Simulation summary

wurtzite ZnSe [P63mc] / PET-OMat-S (machine-learned potential) / mean κ_lat (T = 300 K) 14.14 W/m-K / lattice thermal conductivity κ_⊥ (normal to c) at room temperature 13.91 W/m-K / lattice contribution to the c-axis thermal conductivity at room temperature 14.61 W/m-K / κ_l,avg (300 K, no isotope scattering) 14.85 W/m-K [expt.: ZnSe (F-43m): thermal conductivity 0.19 W/(cm K) (298 K), thermal conductivity 18 W/(m K) (polycrystal, CVD); ZnSe (cubic, F-43m): thermal conductivity 18 W/(m K) (single crystal)]
Si (silicon) [P21/m], 2 GPa / PET-OMAD-S (machine-learned potential) / mean κ_lat (T = 300 K) 33.94 W/m-K / κ_l,avg (300 K, no isotope scattering) 34.72 W/m-K [expt.: Si (diamond, Fd-3m) at ambient pressure: thermal conductivity 1.48 W/(cm K), or 148 W/(m K) (300 K)]
ordered Mg0.5Zn0.5Se [P-4m2] / PET-OMat-S (machine-learned potential) / mean κ_lat (T = 300 K) 13.26 W/m-K / lattice thermal conductivity κ_⊥ (normal to c) at room temperature 13.85 W/m-K / lattice contribution to the c-axis thermal conductivity at room temperature 12.07 W/m-K / κ_l,avg (300 K, no isotope scattering) 14.01 W/m-K
ordered ZnSe0.5S0.5 [P-4m2] / PET-MAD-S 1.6 (machine-learned potential) / mean κ_lat (T = 300 K) 19.31 W/m-K / lattice thermal conductivity κ_⊥ (normal to c) at room temperature 19.43 W/m-K / lattice contribution to the c-axis thermal conductivity at room temperature 19.08 W/m-K / κ_l,avg (300 K, no isotope scattering) 20.31 W/m-K
ordered Na0.5Li0.5AlO2 [R-3m], periodic 1/1 multilayer / DFT (r2SCAN) (remark: doubtful: two programs disagree under PBEsol) / mean κ_lat (T = 300 K) 18.93 W/m-K / κ_l,avg (300 K, no isotope scattering) 19.32 W/m-K
GaAl3N4 [P3m1], +1.2% uniaxial strain along [0001] / PET-MAD-S 1.6 (machine-learned potential) / mean κ_lat (T = 300 K) 137.9 W/m-K / lattice thermal conductivity κ_⊥ (normal to c) at room temperature 167.7 W/m-K / lattice contribution to the c-axis thermal conductivity at room temperature 78.24 W/m-K / κ_l,avg (300 K, no isotope scattering) 142.7 W/m-K
Al2PSb [P3m1], +1.5% uniaxial strain along [11-20] / PET-OMat-S (machine-learned potential) / mean κ_lat (T = 300 K) 24.74 W/m-K / lattice thermal conductivity κ_⊥ (normal to c) at room temperature 28.14 W/m-K / lattice contribution to the c-axis thermal conductivity at room temperature 17.93 W/m-K / κ_l,avg (300 K, no isotope scattering) 25.14 W/m-K
AlN [R3m], -1.6% uniaxial strain along [0001] / PET-OMat-S (machine-learned potential) / mean κ_lat (T = 300 K) 204.5 W/m-K / lattice thermal conductivity κ_⊥ (normal to c) at room temperature 225.9 W/m-K / κ_l,avg (300 K, no isotope scattering) 204.7 W/m-K [expt.: unstrained AlN (phase not stated): thermal conductivity 185 W/(m K) (ceramic, sintered with 5% YF3, yttrium aluminate second phase); unstrained AlN (wurtzite, P63mc): thermal conductivity 2.85 W/(cm K) (300 K, highest measured value)]